{"compound": "KBaBiWO6", "space_group": "F-43m", "method": "r2SCAN+rVV10", "crystallographic density Dx [g/cc]": 7.28, "E_coh [eV per atom]": 5.43}
{"compound": "WFeP", "space_group": "Pnma", "method": "r2SCAN meta-GGA", "crystallographic density Dx [g/cc]": 12.60, "decomposition energy (negative if stable) [meV atom⁻¹]": 24, "E_coh [eV per atom]": 5.62, "total density of states (TDOS) at EF [per eV per atom]": 0.43}
{"compound": "BaGe7N10", "space_group": "Pc", "method": "an optimally tuned hybrid (PBE-based, with a spin-orbit correction)", "computed difference between the minimum direct gap and the fundamental gap with the optimally tuned hybrid functional [eV]": 0.10}
{"compound": "ZrAl2Ge", "space_group": "I4/mmm", "method": "DFT (PBEsol)", "mean atomic volume [Å³ per atom]": 17.0}